{"compound": "extra Al atom adsorbed on the terminating Al/Zr layer of CrB-type ZrAl(001)", "system": "ideal cut", "method": "DFT (PBEsol)", "remark": "the same calculation in r2SCAN missed its lab check on pure metals' adatoms; no saddle was resolved above the path's highest minimum; the saddle point is unconfirmed; uses lower magnetic states in which it wasn't relaxed; this ideal face wouldn't be stable in equilibrium", "activation energy for migration along [100] [eV]": 0.53, "Em (⊥ [100]) [eV]": 1.80}
{"compound": "wurtzite AlN", "space_group": "No. 186", "system": "Zn interstitial migration, path: the lowest for long-range travel within one plane, charge 0", "method": "r2SCAN meta-GGA", "remark": "not checked against measurements", "activation barrier for hopping [eV]": 0.38}
{"compound": "Al adatom on Al/Lu-terminated C15 Al2Lu(110)", "system": "ideal cut, lowest-energy termination", "method": "DFT (PBEsol)", "remark": "the same calculation in r2SCAN missed its lab check on pure metals' adatoms; a lower path may exist; this ideal face wouldn't be stable in equilibrium", "Em (⊥ [-110]) [eV]": 1.91}
{"compound": "cubic Sc2O3", "space_group": "Ia-3", "system": "H migration by the interstitial mechanism, path: the lowest for long-range travel, charge +1", "method": "r2SCAN meta-GGA", "remark": "not checked against measurements", "activation barrier for hopping [eV]": 0.92, "activation volume for migration (positive when the barrier increases with pressure) [Å^3]": 0.8, "strain derivative of the migration barrier for biaxial strain in the (001) plane (tensile positive), minimum over orientations [meV/%]": -49, "maximum ∂Em/∂ε_biax over orientations, (001) plane, tensile strain positive [meV/%]": 42, "lowest (signed) strain coefficient of the migration energy among orientations, under uniaxial tension along [110] [meV/%]": -32, "max. dE_m/dε over orientations (uniaxial stress ∥ [110], tensile ε > 0) [meV/%]": 21}
{"compound": "orthorhombic HfSi (hafnium silicide)", "space_group": "No. 62", "system": "V_Si center", "method": "DFT (PBEsol)", "remark": "the same calculation in r2SCAN missed its lab check on diffusion in compounds", "migration energy along a [eV]": 3.53, "sum of defect formation energy and migration barrier along a, stoichiometric crystal at 300 °C [eV]": 5.87, "b-axis migration barrier [eV]": 0.86, "b-axis diffusion activation energy, E_f + Em, stoichiometric crystal at 300 °C [eV]": 3.21, "Em along c [eV]": 3.53, "Q∥c (formation plus migration), stoichiometric crystal at 300 °C [eV]": 5.87}
{"compound": "Si monovacancy on the Hf termination of CuAl2-type Hf2Si(110)", "system": "top atoms shifted to the lowest form found in the cut's own cell", "method": "DFT (PBEsol)", "remark": "the same calculation in r2SCAN missed its lab check on pure metals' adatoms; this form of the face wouldn't be stable in equilibrium", "activation energy for migration along [1-1-1] [eV]": 0.90, "Arrhenius activation energy for diffusion (formation + migration) in direction [1-1-1], stoichiometric material at 300 °C [eV]": 2.25, "Em (⊥ [1-1-1]) [eV]": 1.58, "Q⊥ (E_f + Em) for diffusion perpendicular to [1-1-1], stoichiometric crystal at 300 °C [eV]": 2.92}
{"compound": "WC-type TaN", "system": "C interstitial migration, path: the lowest for long-range travel", "method": "DFT (PBEsol)", "remark": "a doubtful electronic state; not checked against measurements", "activation barrier for hopping [eV]": 2.71}
{"compound": "diffusion of the Mo self-interstitial in bulk tetragonal MoSi2", "method": "r2SCAN meta-GGA", "remark": "this method missed its lab check", "barrier to migration [eV]": 1.38}